First-principles data

Within rev-vdW-DF2, the reaction Cu(cod)* + O* → Cu* + cyclo[CH(O)CH2CH2CHCHCH2CH2CH]* on Cu(111) (cod: 1,5-cyclooctadiene) (remark: this method missed its lab check; the saddle is only one stage's, and another may be higher; the barrier may be too low, as DFT didn't follow the whole path; DFT didn't follow the whole path) is found to have a barrier height from the separately adsorbed reactants of 1.26 eV.
Within rev-vdW-DF2, conversion of surface-bound cyclo[C(C)CHCHCHCH] to cyclo[C(C)CCHCHCH] by O adatoms, with OH* as co-product, on Ir(111) (remark: this method missed its lab check) is found to have a barrier height from the separately adsorbed reactants of 1.67 eV.
Within r2SCAN+rVV10//rev-vdW-DF2, the surface reaction MoO2Cl2* + Si* → MoO2Cl* + SiCl* on the Si-terminated Mo5Si3(110) surface (remark: the same calculation in rev-vdW-DF2 missed its lab check; a lower minimum lies just before the saddle) is found to have a barrier height from the separately adsorbed reactants of 0.66 eV.
Within rev-vdW-DF2, the reaction CH2CH(CH2)O* + O* → CH2CH(CH)O* + OH* on Mo(321) (remark: this method missed its lab check) is found to have a barrier height from the separately adsorbed reactants of 1.77 eV.
the reaction Si2H6* + Br* → SiH3SiH2* + HBr* on Si-terminated C54-TiSi2(111) precovered with 8.8 Br per nm² (1.36 nm² cell) was studied in RPBE//rev-vdW-DF2 (remark: the surface itself rearranges; the layer has a lower arrangement that the search missed; the barrier may be too high, as the path starts above the reactants' lowest state; the layer rearranges into a lower form than its reference; the search may have missed a lower arrangement of the layer; may include a further rebuilding of the surface; the layer is metastable), where its barrier height from the separately adsorbed reactants equals 2.53 eV.
Within optB88-vdW//rev-vdW-DF2, the reaction SiH4* + Cl* → SiH3* + HCl* on Si-terminated tetragonal WSi2(112) (remark: the same calculation in rev-vdW-DF2 missed its lab check) is found to have a barrier height from the separately adsorbed reactants of 1.59 eV.
Within RPBE//rev-vdW-DF2, the CH3C(O)2CHC(CH2)O + O → CH3C(O)2CHC(CH)O + OH reaction with all species adsorbed on Ru(10-15) is found to have a barrier height from the separately adsorbed reactants of 2.06 eV.
the reaction Rh(CH2CHCH2)2* + O* → Rh(CH2CHCH2)* + CH2CHCH2O* on Rh(111) was studied in r2SCAN+rVV10//rev-vdW-DF2 (remark: the same calculation in rev-vdW-DF2 missed its lab check; only an estimate, as no saddle converged; the slab's lower magnetic state isn't used), where its barrier height from the separately adsorbed reactants equals 1.43 eV.
the reaction AlH(CH3)2Cl* + Rh(PF3)2* → Al(CH3)2Cl* + RhH(PF3)2* on Al/Rh-terminated RhAl(110) was studied in rev-vdW-DF2 (remark: this method missed its lab check; a bond is so stretched that an adsorbate may be little more than its pieces; the barrier may be far too high, as the path may not begin at the reactant's lowest pose; only an estimate, as no saddle converged), where its barrier height from the separately adsorbed reactants equals 1.42 eV.
the CH3CH2OH + F → CH3CH2O + HF reaction with all species adsorbed on W(110) was studied in optB88-vdW//rev-vdW-DF2 (remark: the same calculation in rev-vdW-DF2 missed its lab check; a lower minimum lies just before the saddle), where its barrier height from the separately adsorbed reactants equals 0.38 eV.
Within rev-vdW-DF2, the reaction H2O* + I* → HI* + OH* on Al-terminated Al3Ta(110) (remark: this method missed its lab check; a lower minimum lies just before the saddle) is found to have a barrier height from the separately adsorbed reactants of 0.55 eV.
the reaction H2O* + Cl* → HCl* + OH* on Co(0001) was studied in r2SCAN+rVV10//rev-vdW-DF2 (remark: the same calculation in rev-vdW-DF2 missed its lab check), where its barrier height from the separately adsorbed reactants equals 1.20 eV.
Within RPBE//rev-vdW-DF2, the reaction NH3* + O* → NH2* + OH* on Al-terminated γ-TiAl(110) (remark: the surface itself rearranges; a lower minimum lies just before the saddle) is found to have a barrier height from the separately adsorbed reactants of 1.27 eV.
the reaction Ni(EtCp)* + H* → Ni* + EtCpH* on Ni/Si-terminated NiSi(111) (EtCpH: 1-ethylcyclopentadiene) was studied in rev-vdW-DF2 (remark: this method missed its lab check; the saddle is only one stage's, and another may be higher; DFT didn't follow the whole path), where its barrier height from the separately adsorbed reactants equals 2.00 eV.
Within RPBE//rev-vdW-DF2, the reaction Ti(N(CH3)2)2* + H* → Ti(N(CH3)2)* + HN(CH3)2* on N/Ti-terminated TiN(100) (remark: the saddle is only one stage's, and another may be higher; DFT didn't follow the whole path) is found to have a barrier height from the separately adsorbed reactants of 1.43 eV.
Within optB88-vdW//rev-vdW-DF2, the Langmuir–Hinshelwood step TiI3(ad) + Al(CH3CH(CH2)CH3)3I(ad) → Ti(CH3CH(CH2)CH3)I3(ad) + Al(CH3CH(CH2)CH3)2I(ad) on Al-terminated Al3Ti(110) (remark: the same calculation in rev-vdW-DF2 missed its lab check; only an estimate, as no saddle converged) is found to have a barrier height from the separately adsorbed reactants of 1.03 eV.
the reaction Co(acac)2* + H* → Co(acac)* + Hacac* on Si-terminated CoSi2(111) (Hacac: acetylacetone (enol), acac: acetylacetonate) was studied in r2SCAN+rVV10//rev-vdW-DF2 (remark: the same calculation in rev-vdW-DF2 missed its lab check; a lower path, on which other bonds change too, may exist; only an estimate, as no saddle converged), where its barrier height from the separately adsorbed reactants equals 1.00 eV.
the ε-TaN(10-11) surface reaction TaNF3(ad) + H(ad) → TaNF2(ad) + HF(ad) (N termination) was studied in rev-vdW-DF2 (remark: this method missed its lab check; freeing the products takes more than this barrier; probably too high; only an estimate, as no saddle converged; a reactant or product has no intact minimum), where its barrier height from the separately adsorbed reactants equals 2.50 eV.
the reaction Ru(EtCp)2* + H* → Ru(EtCp)* + EtCpH* on Ru/Si-terminated CsCl-type RuSi(110) (EtCpH: 1-ethylcyclopentadiene) was studied in r2SCAN+rVV10//rev-vdW-DF2 (remark: the same calculation in rev-vdW-DF2 missed its lab check; the path may rise further; only an estimate, as no saddle converged), where its barrier height from the separately adsorbed reactants equals 0.58 eV.
the reaction H2O2* + Cl* → OOH* + HCl* on Ni(111) was studied in rev-vdW-DF2 (remark: this method missed its lab check; only an estimate, as no saddle converged; a reactant or product has no intact minimum), where its barrier height from the separately adsorbed reactants equals 0.98 eV.